First-principles data

formula & system & method & remark & NQCC C_Q for ¹⁷O [MHz] \\
\hline
amorphous InGaZnO$_4$ quenched at 3 K/ps & O atom (bonded to 1 In, 1 Ga and 1 Zn; 2.49 Å from the defect) at an O vacancy holding two H (charge +2; as one H on metal and a hydroxyl; the missing O was bonded to 2 In and 1 Zn; nearest metals In at 2.1 Å, Zn at 2.1 Å, In at 2.2 Å, Ga at 2.9 Å and Zn at 3.4 Å) & LAK on r2SCAN geometries & such values missed their lab check; a learned potential made the glass & 4.68 \\